HSE06 run on tetragonal BMgPdRh2 (space group P4/mmm, #123) (remark: without LO-TO splitting) finished: top optical phonon = 537 cm-1
HSE12s run on monoclinic AsGaIn3N2Sb (space group Cm, #8) finished: volume = 21 Å³/atom
PBEsol run on tetragonal Cu2GeMgSe4 (space group I-42m, #121), using the Cu2CdGeSe4 cell parameters (remark: doubtful: the gap is so narrow that the bands may be crossed or inverted) finished: theoretical band gap = 0.0 eV
rev-vdW-DF2 run on cubic ordered Cd0.75Zn0.25O (space group P-43m, #215) finished: volume = 16 Å³/atom
optPBE-vdW run on zinc-blende aluminium phosphide, +3% biaxial strain parallel to (111) finished: theoretical smallest direct gap = 2.476 eV; vs experimental value: unstrained AlP (zincblende, F-43m): smallest direct gap 3.63 eV (4 K, optical)
HSE06 run on orthorhombic BiCuS2 (space group Pnma, #62), -0.8% uniaxial deformation along [001] finished: theoretical band gap = 1.3 eV; vs experimental value: unstrained BiCuS2 (Pnma): band gap 1.65 eV
evGW0@r2SCAN run on scheelite-type barium tungstate finished: theoretical smallest direct gap = 7.552 eV
TASK run on MgZnS2 (space group I-42d) finished: theoretical smallest direct gap = 4.801 eV
PBEsol run on monoclinic AsRuSb (space group P21/c, #14) (remark: without LO-TO splitting) finished: top optical phonon = 293 cm-1
SevenNet-l3i5 (machine-learned potential) run on tetragonal CuNb3Ru4 (space group I4/mmm, #139), -3.6% biaxial strain parallel to (001) (remark: without LO-TO splitting) finished: top optical phonon = 224 cm-1
HISS+SOC run on hexagonal CuHfP (space group P-6m2, #187) finished: theoretical band gap = 0.0 eV
vdW-DF-C09 run on Mn4GaAl (space group Cmmm), -3.6% biaxial strain in the (001) plane, other dimensions held finished: density of states within about 0.2 eV of the Fermi level = 0.899 states/eV per atom
HISS run on CuHg2TlTe4 (space group Cm) finished: volume = 33 Å³/atom
PET-OMAD-S (machine-learned potential) run on Ba2HfTaO6 (space group Fm-3m) finished: volume = 14 Å³/atom
PBEsol run on monoclinic LiO8 (space group Cm, #8) (remark: doubtful: the cells may differ in a second way, such as a distortion that only some of them made, so their differences needn't come from the stated change) finished: density of states within about 0.2 eV of the Fermi level = 0.276 states/eV per atom
LDA run on HfSnSe2Te2 (space group C2/m), -1% biaxial strain in the (100) plane finished: density of states within about 0.2 eV of the Fermi level = 0.474 states/eV per atom
PBEsol+DMFT run on ZrTaTi2Ge2 (space group P4mm) finished: largest lasting moment of a d shell in the paramagnet = 0.271 μB, largest instantaneous moment of a d shell = 1.654 μB, mass enhancement of the quasiparticles = 1.218
r2SCAN+SOC run on LaAlTe2 (space group Pm), -2.4% uniaxial strain along [001] finished: energy relative to the unstrained cell = 5.226 meV/atom, uniaxial stress, positive in tension = -2.376 GPa
WC run on tetragonal GeRu2W (space group P4/mmm, #123) finished: volume = 14 Å³/atom
r2SCAN run on Ca2PdAu (space group Fm-3m) finished: energy of formation = -0.8 eV/atom
HSE06 run on tetragonal Ge2LuMnNi (space group I-4m2, #119) finished: theoretical band gap = 0.0 eV
HSE06 run on tetragonal Hg2Mg2Se3Te (space group P-4m2, #115), +1.6% biaxial strain parallel to (100) finished: theoretical band gap = 0.8 eV
r2SCAN run on orthorhombic CdMg2Ni3Zn2 (space group Immm, #71) finished: energy of formation = -0.1 eV/atom
PBEsol run on pyrite-type PtBi2 (space group Pa-3) finished: density of states within about 0.4 eV of the Fermi level = 0.384 states/eV per atom
BLYP+D3 run on monoclinic BiInTe3 (space group P21/m, #11) finished: theoretical smallest direct gap = 0.310 eV
PBEsol run on tetragonal AuCuO4Pb2 (space group P4/mmm, #123) finished: lowest optical phonon at the zone centre (negative if imaginary) = -90.60 cm⁻¹
r2SCAN run on monoclinic MgSiN2 (magnesium silicon nitride) (space group Cm, #8) finished: lattice constant a = 10.12 Å, lattice constant b = 3.017 Å, lattice constant c = 5.624 Å, density = 3.142 g/cm³, mean distance to the nearest neighbour = 1.796 Å, β of the conventional cell = 98.34 °; vs experimental value: MgSiN2 (Pna21): density 3.12 g/cm³ (X-ray density, X-ray powder diffraction)
HSE06+D3(BJ) run on monoclinic O8PtSSe (space group Cm, #8), +1.6% biaxial strain parallel to (010) finished: theoretical band gap = 3.6 eV
PET-OMAD-S (machine-learned potential) run on hexagonal Au5Ca (space group P6/mmm, #191) finished: volume = 20 Å³/atom
LDA run on monoclinic Cu2In2O3S (space group Cm, #8) finished: energy of formation = -1.0 eV/atom
SevenNet-l3i5 (machine-learned potential) run on hexagonal CuGaMn (space group P63/mmc, #194) finished: lowest optical phonon at the zone centre (negative if imaginary) = 41.93 cm⁻¹
r2SCAN run on orthorhombic CuNi (space group Pmma, #51) finished: energy of formation = 0.1 eV/atom